Q: What does ωB97M-V/C-PCM//B3LYP-D4 with no outer waters give for Ti(OH)$_{4}$(H$_{2}$O)$_{2}$ + C$_{6}$H$_{6}$O = Ti(C$_{6}$H$_{5}$O)(OH)$_{3}$(H$_{2}$O) + 2 H$_{2}$O (aqueous) (ligand, in any protonation state: phenolate) (remark: not checked against measurements, and ωB97M-V/SMD's mean absolute error on binding constants is 8.1 log units)?
A: The decadic logarithm of K$_{eq}$ at 25 °C is 1.5.

Task: estimate the PBE0-D3(BJ)/SMD//B3LYP-D4 with no outer waters result for TaO(OH)$_{3}$(H$_{2}$O)$_{2}$ + C$_{4}$H$_{6}$O$_{5}$ = Ta(C$_{4}$H$_{4}$O$_{5}$)(OH)$_{3}$(H$_{2}$O) + 2 H$_{2}$O (aqueous) (ligand, in any protonation state: L-malate) (remark: not checked against measurements, and ωB97M-V/SMD's mean absolute error on binding constants is 8.1 log units).
Answer: decadic logarithm of K$_{eq}$ at 25 °C 11.4

Task: estimate the PBE0-D3(BJ)/SMD//B3LYP-D4 with 12 explicit outer waters result for the aqueous equilibrium [MoO3(C2H4NO2)(H2O)]⁻ + C2H5NO2 ⇌ [MoO3(C2H4NO2)(C2H5NO2)]⁻ + H2O (ligand, in any protonation state: glycinate) (remark: not checked against measurements, and ωB97M-V/SMD's mean absolute error on binding constants is 1.8 log units).
Answer: decadic logarithm of K$_{eq}$ at 25 °C -0.3

Task: estimate the PBE0-D3(BJ)/SMD//B3LYP-D4 with 12 explicit outer waters result for the aqueous equilibrium [Zr(OH)2(H2O)6]²⁺ + C2H5NO2 ⇌ [Zr(C2H5NO2)(OH)2(H2O)4]²⁺ + 2 H2O (ligand, in any protonation state: glycinate) (remark: not checked against measurements, and ωB97M-V/SMD's mean absolute error on binding constants is 1.8 log units).
Answer: decadic logarithm of K$_{eq}$ at 25 °C 1.2

Q: What does LC-ωPBE-D3(BJ)/SMD//B3LYP-D4 with no outer waters give for the reaction of [NbO(OH)3(H2O)2] with C2H2O4 in water to give [NbO(C2O4)(OH)(H2O)2] and 2 H2O (ligand, in any protonation state: oxalate) (remark: not checked against measurements, and ωB97M-V/SMD's mean absolute error on binding constants is 8.1 log units)?
A: The decadic logarithm of K$_{eq}$ at 25 °C is 9.5.

Q: What does ωB97M-V/C-PCM//B3LYP-D4 with no outer waters give for the aqueous equilibrium [Ge(OH)4] + H2O2 ⇌ [Ge(HO2)(OH)3(H2O)] (ligand, in any protonation state: peroxide) (remark: not checked against measurements, and ωB97M-V/SMD's mean absolute error on binding constants is 8.1 log units)?
A: The decadic logarithm of K$_{eq}$ at 25 °C is -5.9.

Task: estimate the PBE0-D3(BJ)/SMD//B3LYP-D4 with 12 explicit outer waters result for Hf(OH)$_{4}$(H$_{2}$O)$_{2}$ + C$_{3}$H$_{7}$NO$_{2}$ = Hf(C$_{3}$H$_{6}$NO$_{2}$)(OH)$_{3}$(H$_{2}$O) + 2 H$_{2}$O (aqueous) (ligand, in any protonation state: β-alaninate) (remark: not checked against measurements, and ωB97M-V/SMD's mean absolute error on binding constants is 1.8 log units).
Answer: decadic logarithm of K$_{eq}$ at 25 °C 2.1

Task: estimate the ωB97M-V/SMD//B3LYP-D4 with 12 explicit outer waters result for the aqueous equilibrium [MoOF3(OH)(H2O)]⁻ + HF ⇌ [MoOF4(H2O)]⁻ + H2O (remark: not checked against measurements, and ωB97M-V/SMD's mean absolute error on binding constants is 1.8 log units).
Answer: decadic logarithm of K$_{eq}$ at 25 °C 5.2 and standard free energy of reaction (ΔG°_r, 25 °C) -29.6 kJ mol⁻¹

Task: estimate the ωB97M-V/SMD//B3LYP-D4 with no outer waters result for ligand exchange between [Sb(HO$_{2}$)$_{2}$(OH)$_{4}$]⁻ and H$_{2}$O$_{2}$ yielding [Sb(HO$_{2}$)$_{3}$(OH)$_{3}$]⁻ and H$_{2}$O in aqueous solution (ligand, in any protonation state: peroxide) (remark: not checked against measurements, and ωB97M-V/SMD's mean absolute error on binding constants is 8.1 log units).
Answer: decadic logarithm of K$_{eq}$ at 25 °C -1.9 and standard free energy of reaction (ΔG°_r, 25 °C) 11.1 kJ mol⁻¹

Task: estimate the ωB97M-V/SMD//B3LYP-D4 with 12 explicit outer waters result for ligand exchange between [MoO$_{3}$(OH)]⁻ and C$_{2}$H$_{5}$NO$_{2}$ yielding [MoO$_{3}$(C$_{2}$H$_{4}$NO$_{2}$)]⁻ and H$_{2}$O in aqueous solution (ligand, in any protonation state: acetohydroxamate) (remark: not checked against measurements, and ωB97M-V/SMD's mean absolute error on binding constants is 1.8 log units).
Answer: decadic logarithm of K$_{eq}$ at 25 °C 3.2 and standard free energy of reaction (ΔG°_r, 25 °C) -18.3 kJ mol⁻¹

Task: estimate the LC-ωPBE-D3(BJ)/SMD//B3LYP-D4 with no outer waters result for [Ge(C$_{2}$H$_{3}$O$_{2}$)(OH)$_{3}$(H$_{2}$O)](aq) + C$_{2}$H$_{4}$O$_{2}$(aq) = [Ge(C$_{2}$H$_{3}$O$_{2}$)(C$_{2}$H$_{4}$O$_{2}$)(OH)$_{3}$](aq) + H$_{2}$O (ligand, in any protonation state: acetate) (remark: not checked against measurements, and ωB97M-V/SMD's mean absolute error on binding constants is 8.1 log units).
Answer: decadic logarithm of K$_{eq}$ at 25 °C 0.1

Task: estimate the LC-ωPBE-D3(BJ)/SMD//B3LYP-D4 with no outer waters result for ligand exchange between [B(OH)$_{4}$]⁻ and C$_{2}$H$_{5}$NO$_{2}$ yielding [B(C$_{2}$H$_{4}$NO$_{2}$)(OH)$_{3}$]⁻ and H$_{2}$O in aqueous solution (ligand, in any protonation state: glycinate) (remark: not checked against measurements, and ωB97M-V/SMD's mean absolute error on binding constants is 8.1 log units).
Answer: decadic logarithm of K$_{eq}$ at 25 °C 0.4

Q: What does DLPNO-CCSD(T)/CBS//B3LYP-D4 plus ωB97M-V/SMD solvation with no outer waters give for the aqueous-phase association [Sb(OH)$_{3}$] + C$_{2}$H$_{4}$O$_{2}$ ⇌ [Sb(C$_{2}$H$_{3}$O$_{2}$)(OH)$_{2}$(H$_{2}$O)] (ligand, in any protonation state: acetate) (remark: not checked against measurements, and ωB97M-V/SMD's mean absolute error on binding constants is 8.1 log units)?
A: The decadic logarithm of K$_{eq}$ at 25 °C is -2.7.

Q: What does LC-ωPBE-D3(BJ)/SMD//B3LYP-D4 with no outer waters give for the aqueous equilibrium [SbF2(OH)2]⁻ + HF ⇌ [SbF3(OH)]⁻ + H2O (remark: not checked against measurements, and ωB97M-V/SMD's mean absolute error on binding constants is 8.1 log units)?
A: The decadic logarithm of K$_{eq}$ at 25 °C is 7.6.

Task: estimate the PBE0-D3(BJ)/SMD//B3LYP-D4 with 12 explicit outer waters result for the aqueous equilibrium [MoO3(C2H3O2)(H2O)]⁻ + C2H4O2 ⇌ [MoO3(C2H3O2)(C2H4O2)]⁻ + H2O (ligand, in any protonation state: acetate) (remark: not checked against measurements, and ωB97M-V/SMD's mean absolute error on binding constants is 1.8 log units).
Answer: decadic logarithm of K$_{eq}$ at 25 °C -0.4

Q: What does ωB97M-V/SMD//B3LYP-D4 with 12 explicit outer waters plus a DLPNO-CCSD(T) correction found without them give for [Hf(OH)$_{4}$(H$_{2}$O)$_{2}$](aq) + CH$_{4}$N$_{2}$O(aq) = [Hf(CH$_{4}$N$_{2}$O)(OH)$_{4}$(H$_{2}$O)](aq) + H$_{2}$O (ligand, in any protonation state: urea) (remark: not checked against measurements, and ωB97M-V/SMD's mean absolute error on binding constants is 1.8 log units)?
A: The decadic logarithm of K$_{eq}$ at 25 °C is 0.8.

Q: What does ωB97M-V/SMD//B3LYP-D4 with no outer waters and a literature proton hydration energy give for the reaction of [HfCl$_{3}$(OH)(H$_{2}$O)$_{2}$] with H⁺ and Cl⁻ in water to give [HfCl$_{4}$(H$_{2}$O)$_{2}$] and H$_{2}$O (remark: not checked against measurements, and ωB97M-V/SMD's mean absolute error on binding constants is 8.1 log units)?
A: The decadic logarithm of K$_{eq}$ at 25 °C is 2.3 and the standard free energy of reaction (ΔG°_r, 25 °C) is -13.0 kJ mol⁻¹.

Q: What does DLPNO-CCSD(T)/CBS//B3LYP-D4 plus ωB97M-V/SMD solvation with no outer waters give for Ti(OH)$_{4}$(H$_{2}$O)$_{2}$ + C$_{2}$H$_{4}$O$_{2}$ = Ti(C$_{2}$H$_{3}$O$_{2}$)(OH)$_{3}$(H$_{2}$O) + 2 H$_{2}$O (aqueous) (ligand, in any protonation state: acetate) (remark: not checked against measurements, and ωB97M-V/SMD's mean absolute error on binding constants is 8.1 log units)?
A: The decadic logarithm of K$_{eq}$ at 25 °C is 6.9.

Task: estimate the r2SCAN-D4/SMD//B3LYP-D4 with 12 explicit outer waters result for the aqueous equilibrium [MoO2(OH)2(H2O)] + C6H6O3 ⇌ [MoO2(C6H5O3)(OH)(H2O)] + H2O (ligand, in any protonation state: maltolate) (remark: not checked against measurements, and ωB97M-V/SMD's mean absolute error on binding constants is 1.8 log units).
Answer: decadic logarithm of K$_{eq}$ at 25 °C 8.1

Task: estimate the ωB97M-V/SMD//B3LYP-D4 with 12 explicit outer waters result for the aqueous equilibrium [TaO(OH)3(H2O)2] + C4H6O4 ⇌ [TaO(C4H5O4)(OH)2(H2O)2] + H2O (ligand, in any protonation state: succinate) (remark: not checked against measurements, and ωB97M-V/SMD's mean absolute error on binding constants is 1.8 log units).
Answer: decadic logarithm of K$_{eq}$ at 25 °C 1.9 and standard free energy of reaction (ΔG°_r, 25 °C) -11.0 kJ mol⁻¹

Q: What does ωB97M-V/C-PCM//B3LYP-D4 with no outer waters give for [VO(OH)$_{3}$](aq) + C$_{6}$H$_{6}$O$_{2}$(aq) = [VO(C$_{6}$H$_{5}$O$_{2}$)(OH)$_{2}$](aq) + H$_{2}$O (ligand, in any protonation state: catecholate) (remark: not checked against measurements, and ωB97M-V/SMD's mean absolute error on binding constants is 8.1 log units)?
A: The decadic logarithm of K$_{eq}$ at 25 °C is -1.9.

Task: estimate the PBE0-D3(BJ)/SMD//B3LYP-D4 with 12 explicit outer waters result for Hf(OH)$_{4}$(H$_{2}$O)$_{2}$ + C$_{2}$H$_{8}$O$_{7}$P$_{2}$ = Hf(C$_{2}$H$_{5}$O$_{7}$P$_{2}$)(OH)(H$_{2}$O)$_{3}$ + 2 H$_{2}$O (aqueous) (ligand, in any protonation state: 1-hydroxyethane-1,1-diphosphonate) (remark: not checked against measurements, and ωB97M-V/SMD's mean absolute error on binding constants is 1.8 log units).
Answer: decadic logarithm of K$_{eq}$ at 25 °C 14.6

Task: estimate the PBE0-D3(BJ)/SMD//B3LYP-D4 with no outer waters result for the solution-phase reaction HF + [TiOF$_{2}$(OH)$_{2}$]²⁻ → H$_{2}$O + [TiOF$_{3}$(OH)]²⁻ (solvent: water) (remark: not checked against measurements, and ωB97M-V/SMD's mean absolute error on binding constants is 8.1 log units).
Answer: decadic logarithm of K$_{eq}$ at 25 °C 12.1

Task: estimate the r2SCAN-D4/SMD//B3LYP-D4 with 12 explicit outer waters result for the reaction of [WOCl(OH)$_{2}$(H$_{2}$O)$_{2}$] with H⁺ and Cl⁻ in water to give [WOCl$_{2}$(OH)(H$_{2}$O)$_{2}$] and H$_{2}$O (remark: not checked against measurements, and ωB97M-V/SMD's mean absolute error on binding constants is 1.8 log units).
Answer: decadic logarithm of K$_{eq}$ at 25 °C 0.3